DFT results

crystal  space group  theory  theoretical excess of the optical onset over the energy gap [eV]  direct absorption edge (α = 10 μm⁻¹) [eV]  α at 589 nm (direct transitions only) [per μm]  ideal PCE at 0.5 μm absorber thickness (direct transitions only) [%]
AlCeLi$_{2}$H$_{8}$  P-1, triclinic  r2SCAN shifted to the HSE06 gap  0.32  4.85  0.00  5.2